Simulation summary

Formula	Space group	Method	Remark	net magnetic moment μ [Bohr magnetons per atom]
monoclinic K2EuSiSe5	No. 14	optB86b-vdW	in its own antiferromagnetic order	0.00
rutile-type IrO2	-	BLYP	-	0.00
α-Mn2O3	No. 61	r2SCANh	in its own antiferromagnetic order	0.00
orthorhombic Eu3In2P4	No. 58	r2SCAN0	-	2.33